First-principles data

Task: estimate the DFT-r2SCAN result for MgZnAl [Imma].
Answer: mean Bader basin volume (Mg) 6.8 Å³, mean Bader basin volume (Zn) 23.3 Å³ and mean Bader basin volume (Al) 21.7 Å³

Task: estimate the DFT-r2SCAN result for MgNi4Rh [F-43m, #216].
Answer: unscreened plasma energy of free electrons 4.17 eV, lowest plasmon 7.89 eV, plasmonic quality −ε1/ε2 at 633 nm 0.21, sunlight absorbed by an opaque piece 34 %, daylight through a 10 nm film 20 % and mean interband ε2 from 800 to 2500 nm 49